DFT-r2SCAN gives neutral Li at an interstitial site in strontium hafnate in R-3 (30-atom supercell) a maximum atomic displacement in the host lattice of 0.281 Å.
r2SCAN+D3(BJ) predicts that a neutral Sn interstitial in Sn3Hf2S4Se6 in P3m1 (45-atom supercell) has a maximum atomic displacement in the host lattice of 0.439 Å.